{"formula": "SrSbAsO6", "sg": "P312", "case": "neutral F interstitial, 27-atom cell", "xc": "DFT-r2SCAN", "net spin magnetisation per cell [Bohr magnetons]": 1, "highest spin moment of any atom [Bohr magnetons]": 0.441}
{"formula": "SrTa₄O₁₁", "sg": "P6₃22, no. 182", "case": "Y_Ta defect (site 1 of 2), 1 in 8", "xc": "DFT-r2SCAN", "net spin magnetisation per cell [Bohr magnetons]": 2, "highest spin moment of any atom [Bohr magnetons]": 0.667}
{"formula": "Mn₄CrSe₈", "sg": "R-3m, no. 166", "case": "Co_Mn defect (site 1 of 2), 1 in 8", "xc": "DFT-HSE06", "net spin magnetisation per cell [Bohr magnetons]": 32, "highest spin moment of any atom [Bohr magnetons]": 4.448}
{"formula": "hawleyite (CdS)", "case": "Pt_Cd defect, 1 in 16", "xc": "TASK", "net spin magnetisation per cell [Bohr magnetons]": 2, "highest spin moment of any atom [Bohr magnetons]": 1.002}
{"formula": "MgCdZn₂Se₄", "sg": "Cm, no. 8", "case": "Sb_Se defect (next to 1 Cd, 1 Mg and 2 Zn), 1 in 16", "xc": "BLYP+D3", "net spin magnetisation per cell [Bohr magnetons]": 1, "highest spin moment of any atom [Bohr magnetons]": 0.503}
{"formula": "Ni₂CuIn₂", "sg": "P-3m1, no. 164", "case": "Co_Cu defect, 1 in 6", "xc": "DFT-r2SCAN", "remark": "doubtful", "net spin magnetisation per cell [Bohr magnetons]": 2.795}
{"formula": "orthorhombic CuGeO3", "sg": "Pmma", "case": "Pt substituting for Ge, 1 in 8", "xc": "rVV10", "remark": "not the ground state", "net spin magnetisation per cell [Bohr magnetons]": 4, "highest spin moment of any atom [Bohr magnetons]": 0.607}
{"formula": "NaLa₂TaO₆", "sg": "R3, no. 146", "case": "neutral Na_La defect (site 1 of 2), 30-atom cell", "xc": "DFT-r2SCAN", "net spin magnetisation per cell [Bohr magnetons]": 2}
{"formula": "RbKSb₂S₄", "sg": "C2, no. 5", "case": "Sn_Sb defect (site 2 of 2), 1 in 8", "xc": "r2SCAN+rVV10", "net spin magnetisation per cell [Bohr magnetons]": 1, "highest spin moment of any atom [Bohr magnetons]": 0.175}
{"formula": "Ba₃NiO₄", "sg": "R-3c, no. 167", "case": "Sn_Ni defect, 1 in 4", "xc": "DFT-r2SCAN", "net spin magnetisation per cell [Bohr magnetons]": 6, "highest spin moment of any atom [Bohr magnetons]": 1.405}
{"formula": "NiIn₂GeO₆", "sg": "R3, no. 146", "case": "neutral Ge_Ni defect, 40-atom cell", "xc": "DFT-r2SCAN", "net spin magnetisation per cell [Bohr magnetons]": 6, "highest spin moment of any atom [Bohr magnetons]": 1.678}
{"formula": "Hf₂SnS₃Se₃", "sg": "P3m1, no. 156", "case": "In_Sn defect, 1 in 4", "xc": "rVV10", "remark": "doubtful", "net spin magnetisation per cell [Bohr magnetons]": 0.325, "highest spin moment of any atom [Bohr magnetons]": 0.046}
{"formula": "Cd3Zn4S3Te4", "sg": "R3m", "case": "As substituting for Te (next to 1 Cd and 3 Zn), 1 in 12", "xc": "r2SCAN+D3(BJ)-ATM", "remark": "doubtful", "net spin magnetisation per cell [Bohr magnetons]": 0.264, "highest spin moment of any atom [Bohr magnetons]": 0.073}
{"formula": "Ba₂CaPd₃O₆", "sg": "Fmmm, no. 69", "case": "Sb_Pd defect (site 2 of 2), 1 in 6", "xc": "LAK", "net spin magnetisation per cell [Bohr magnetons]": 1, "highest spin moment of any atom [Bohr magnetons]": 0.687}
{"formula": "BaZrAs₂O₈", "sg": "C2/m, no. 12", "case": "Y_Ba defect, 1 in 4", "xc": "DFT-PBEsol", "remark": "doubtful", "net spin magnetisation per cell [Bohr magnetons]": 0.331, "highest spin moment of any atom [Bohr magnetons]": 0.025}
{"formula": "ordered In₀.₆Al₀.₄N", "sg": "R-3m, no. 166", "case": "neutral V_In defect (site 2 of 2), 40-atom cell", "xc": "DFT-r2SCAN", "net spin magnetisation per cell [Bohr magnetons]": 3, "highest spin moment of any atom [Bohr magnetons]": 0.200}